Al2NP (R3m), +1.12% shear strain between [0001] and [1-100] / PBE+D3(BJ) / mean NN distance 2.023 Å / shortest N nearest-neighbour distance 1.899 Å / longest N–X distance (X = first-shell neighbor) 2.056 Å
tetrairon mononitride (Fe4N) (Pm-3m), on the lattice of V4N / PBEsol / mean NN distance 2.110 Å / first-shell ⟨d⟩ at the Fe site 2.486 Å